Computed values

formula & symmetry & method & remark & formation energy per atom [eV/atom] & lab value \\
\hline
Sc4C2SSe & P-6m2 & r2SCAN & - & -1.52 & - \\
Co3PdNi8 & C2/m & PET-OMat-S (machine-learned potential) & - & 0.02 & - \\
tetragonal Pd$_{2}$CuSn & I4/mmm, tetragonal & PBEsol & - & -0.43 & - \\
orthorhombic ordered Ba$_{0.5}$Sr$_{0.5}$Si$_{2}$ & C222$_{1}$, orthorhombic & LDA & - & -0.43 & - \\
rhombohedral ZnGeSe$_{2}$ & R3m, rhombohedral & LDA & - & -0.36 & - \\
trigonal LaInAlGe$_{2}$ & P3m1, trigonal & HSE06 & - & -0.45 & - \\
orthorhombic TiTaRuAl & Pmmm, orthorhombic & rMS-RPBEl & - & -0.37 & - \\
orthorhombic Ga$_{3}$AlBSb$_{5}$ & Imm2, orthorhombic & r2SCAN & - & -0.03 & - \\
tetragonal Ta$_{4}$Nb$_{7}$Mo & I4/mmm, tetragonal & SevenNet-l3i5 (machine-learned potential) & - & -0.03 & - \\
rhombohedral Sn$_{3}$SeS$_{5}$ & R3, rhombohedral & MS2 & doubtful: it includes the strain energy of another functional's geometry & -0.50 & - \\
Sn3Ge4C3 & Cm & MACE-MPA-0 (machine-learned potential) & - & 0.49 & - \\
orthorhombic Ti$_{3}$W$_{3}$Si$_{4}$ & Amm2, orthorhombic & HSE06 & doubtful: it includes the strain energy of another functional's geometry & -0.56 & - \\
Ag2ZnSnS4 & I-42m & TM & - & -0.35 & - \\
BiSbTe2S & P2/m & r²SCAN+D3(BJ) & - & -0.29 & - \\
monoclinic Ca$_{6}$Si$_{2}$SO & C2/m, monoclinic & HSE06 & - & -1.24 & - \\
tetragonal Ca$_{2}$IrNiO$_{6}$ & I4/m, tetragonal & PBEsol & - & -1.70 & - \\
tetragonal CaZnTa$_{2}$N$_{2}$O$_{4}$ & I-42m, tetragonal & mBEEF & - & -2.00 & - \\
monoclinic MgAuGaSe$_{3}$ & Cm, monoclinic & r2SCAN & - & -0.72 & - \\
cubic Re$_{3}$Si & Pm-3n, cubic & PBEsol & - & 0.22 & Re3Si (phase not stated): formation enthalpy = -51.7 kJ/mol (298 K) \\
Ag2HgGeTeS3 & Cm & PBEsol & - & -0.18 & - \\
hexagonal HfTiP & P-62m, hexagonal & BEEF-vdW & - & -1.08 & - \\
orthorhombic MoPt$_{5}$ & Cmmm, orthorhombic & PBEsol & - & -0.22 & - \\
rhombohedral HfLi$_{3}$CuZn & R3m, rhombohedral & PBEsol & - & 0.09 & - \\
Ba2MgH6 & P-3m1 & PBEsol+D3(BJ) & - & -0.68 & - \\